Simulation summary

1. wolframite-type O$_{4}$ScTa, temperature: 300, mass of: Ta, mass: 32.0: Boltzmann equation in r2SCAN, with Ta's mass set to 32 share of the lattice thermal conductivity that is tunnelling between modes at 300 K by the Boltzmann equation in r2SCAN, with one element's mass changed 4.33 %, share of the heat-carrying phonons' scattering that is by four-phonon collisions at 300 K by the Boltzmann equation in r2SCAN, with one element's mass changed 3.7 %, free path beyond which half of the heat is carried at 300 K by the Boltzmann equation in r2SCAN, with one element's mass changed 27.0 nm, lattice thermal conductivity along a at 300 K by the Boltzmann equation in r2SCAN, with one element's mass changed 11.51 W/(m K), lattice thermal conductivity along b at 300 K by the Boltzmann equation in r2SCAN, with one element's mass changed 8.72 W/(m K), lattice thermal conductivity along c at 300 K by the Boltzmann equation in r2SCAN, with one element's mass changed 13.68 W/(m K)
2. C$_{4}$Na$_{2}$O$_{8}$Sn (C2/c, no. 15), temperature: 300, mass of: Sn, mass: 23.0: Boltzmann equation in r2SCAN, with Sn's mass set to 23 share of the lattice thermal conductivity that is tunnelling between modes at 300 K by the Boltzmann equation in r2SCAN, with one element's mass changed 38.52 %, share of the heat-carrying phonons' scattering that is by four-phonon collisions at 300 K by the Boltzmann equation in r2SCAN, with one element's mass changed 22.3 %, free path beyond which half of the heat is carried at 300 K by the Boltzmann equation in r2SCAN, with one element's mass changed 6.5 nm, lattice thermal conductivity along a at 300 K by the Boltzmann equation in r2SCAN, with one element's mass changed 1.21 W/(m K), lattice thermal conductivity along b at 300 K by the Boltzmann equation in r2SCAN, with one element's mass changed 0.83 W/(m K), lattice thermal conductivity along c at 300 K by the Boltzmann equation in r2SCAN, with one element's mass changed 1.17 W/(m K)
3. Sc4C3 (I-43d), temperature: 300, mass of: Sc, mass: 300.0: Boltzmann equation in r2SCAN+rVV10, with Sc's mass set to 300 share of the lattice thermal conductivity that is tunnelling between modes at 300 K by the Boltzmann equation in r2SCAN, with one element's mass changed 4.94 %, share of the heat-carrying phonons' scattering that is by four-phonon collisions at 300 K by the Boltzmann equation in r2SCAN, with one element's mass changed 11.8 %, free path beyond which half of the heat is carried at 300 K by the Boltzmann equation in r2SCAN, with one element's mass changed 32.0 nm, lattice thermal conductivity along a at 300 K by the Boltzmann equation in r2SCAN, with one element's mass changed 9.63 W/(m K), lattice thermal conductivity along b at 300 K by the Boltzmann equation in r2SCAN, with one element's mass changed 9.63 W/(m K), lattice thermal conductivity along c at 300 K by the Boltzmann equation in r2SCAN, with one element's mass changed 9.63 W/(m K)
4. CuAlTe2 (I-42d), temperature: 300, mass of: Al, mass: 69.7: Boltzmann equation in r2SCAN, with Al's mass set to 69.7 share of the lattice thermal conductivity that is tunnelling between modes at 300 K by the Boltzmann equation in r2SCAN, with one element's mass changed 1.08 %, share of the heat-carrying phonons' scattering that is by four-phonon collisions at 300 K by the Boltzmann equation in r2SCAN, with one element's mass changed 15.8 %, free path beyond which half of the heat is carried at 300 K by the Boltzmann equation in r2SCAN, with one element's mass changed 181.5 nm, lattice thermal conductivity along a at 300 K by the Boltzmann equation in r2SCAN, with one element's mass changed 10.95 W/(m K), lattice thermal conductivity along b at 300 K by the Boltzmann equation in r2SCAN, with one element's mass changed 10.95 W/(m K), lattice thermal conductivity along c at 300 K by the Boltzmann equation in r2SCAN, with one element's mass changed 11.10 W/(m K)